Simulation summary

| compound | system | method | remark | O 1s BE shift (initial state only) vs. mean O BE of the defect-free film [eV] | initial-state O 1s core-level shift (CLS) from the same atom's binding energy in the pristine structure [eV] |
|---|---|---|---|---|---|
| InGaZnO<sub>4</sub> quenched into the amorphous state at 270 K ps⁻¹ | O atom (neighbours Zn at 1.98 Å (which has 4 O), Zn at 1.98 Å (5 O), In at 2.08 Å (4 O), Zn at 2.19 Å (4 O); 3.14 Å from the defect) at an O vacancy holding one H (charge -1; as H on metal; the missing O was bonded to 2 In and 1 Ga; nearest metals Ga at 1.6 Å, In at 2.1 Å, In at 2.7 Å, Ga at 3.5 Å and Ga at 3.6 Å) | r2SCAN meta-GGA | not checked against measurements; a learned potential made the glass; it may ionize in a larger cell; metals trap two of the electrons, and in HSE06 such forms are almost never as stable as charge +1; without the cell's charged background, about 0.2 eV higher per unit of positive charge; with the core hole its sign may differ | -0.22 | 0.57 |